{"compound": "monoclinic BaSrSiSe4", "space_group": "P2_1/m", "method": "r2SCAN+rVV10", "average volume of barium atoms by Bader partitioning [Å³]": 26.4, "average volume of strontium atoms by Bader partitioning [Å³]": 20.8, "average volume of silicon atoms by Bader partitioning [Å³]": 8.0, "average volume of selenium atoms by Bader partitioning [Å³]": 36.6}
{"compound": "K3Ca2SnCl9", "space_group": "P-3m1", "method": "r2SCAN+rVV10", "average volume of potassium atoms by Bader partitioning [Å³]": 25.2, "average volume of calcium atoms by Bader partitioning [Å³]": 12.4, "average volume of tin atoms by Bader partitioning [Å³]": 21.4, "average volume of chlorine atoms by Bader partitioning [Å³]": 36.5}
{"compound": "Ba5Y2Al2ZrO13", "space_group": "P63/mmc", "method": "r²SCAN", "average volume of barium atoms by Bader partitioning [Å³]": 25.6, "average volume of yttrium atoms by Bader partitioning [Å³]": 11.8, "average volume of aluminum atoms by Bader partitioning [Å³]": 3.5, "average volume of zirconium atoms by Bader partitioning [Å³]": 9.7, "average volume of oxygen atoms by Bader partitioning [Å³]": 16.3}
{"compound": "BiIn2RuO8", "space_group": "Cmmm", "method": "r²SCAN", "average volume of bismuth atoms by Bader partitioning [Å³]": 13.7, "average volume of indium atoms by Bader partitioning [Å³]": 11.5, "average volume of ruthenium atoms by Bader partitioning [Å³]": 10.0, "average volume of oxygen atoms by Bader partitioning [Å³]": 13.1}
{"compound": "monoclinic Y6AuS5", "space_group": "C2/m", "method": "r²SCAN", "average volume of yttrium atoms by Bader partitioning [Å³]": 15.3, "average volume of gold atoms by Bader partitioning [Å³]": 34.8, "average volume of sulfur atoms by Bader partitioning [Å³]": 27.5}
{"compound": "La4PdZn3", "space_group": "P4/mmm", "method": "r²SCAN", "average volume of lanthanum atoms by Bader partitioning [Å³]": 24.8, "average volume of palladium atoms by Bader partitioning [Å³]": 28.2, "average volume of zinc atoms by Bader partitioning [Å³]": 26.9}
{"compound": "orthorhombic Fr2Rh3S4", "space_group": "Fmmm", "method": "r2SCAN+rVV10", "average volume of francium atoms by Bader partitioning [Å³]": 38.7, "average volume of rhodium atoms by Bader partitioning [Å³]": 18.5, "average volume of sulfur atoms by Bader partitioning [Å³]": 25.4}
{"compound": "O3-type sodium chromium disulfide", "method": "r²SCAN", "average volume of sodium atoms by Bader partitioning [Å³]": 8.9, "average volume of chromium atoms by Bader partitioning [Å³]": 9.8, "average volume of sulfur atoms by Bader partitioning [Å³]": 26.4}
{"compound": "orthorhombic Y3ZnGe2", "space_group": "Pnma", "method": "r²SCAN", "average volume of yttrium atoms by Bader partitioning [Å³]": 17.8, "average volume of zinc atoms by Bader partitioning [Å³]": 21.3, "average volume of germanium atoms by Bader partitioning [Å³]": 32.2}
{"compound": "orthorhombic Na8As2Po", "space_group": "Immm", "method": "r2SCAN+rVV10", "average volume of sodium atoms by Bader partitioning [Å³]": 11.0, "average volume of arsenic atoms by Bader partitioning [Å³]": 59.8, "average volume of polonium atoms by Bader partitioning [Å³]": 67.2}
{"compound": "tetragonal RuZnSn4", "space_group": "I4/mcm", "method": "r²SCAN", "average volume of ruthenium atoms by Bader partitioning [Å³]": 19.4, "average volume of zinc atoms by Bader partitioning [Å³]": 14.9, "average volume of tin atoms by Bader partitioning [Å³]": 22.8}
{"compound": "monoclinic Sr2PtGe", "space_group": "P2_1/m", "method": "r²SCAN", "average volume of strontium atoms by Bader partitioning [Å³]": 21.6, "average volume of platinum atoms by Bader partitioning [Å³]": 37.0, "average volume of germanium atoms by Bader partitioning [Å³]": 33.8}